Formula  Symmetry  Case  Functional  Result
Li2TaNbN2Cl2  P3m1  2 + 2 superlattice  GGA-PBEsol  DOS near EF (about ±0.4 eV) 0.413 states/eV per atom
AlC₂TaTi₂  P6₃/mmc, #194  -  GGA-PBEsol  DOS near EF (about ±0.4 eV) 0.346 states/eV per atom
As₂PPd₄SbSr₂  P4mm, #99  superlattice period 1 + 1  DFT-LDA  DOS near EF (about ±0.4 eV) 0.444 states/eV per atom
C₂TaV  P6̄m2, #187  -  GGA-PBE  DOS near EF (about ±0.4 eV) 0.751 states/eV per atom; DOS spin polarization near EF 2.88 %; maximum atom-resolved spin moment 0.543 Bohr magnetons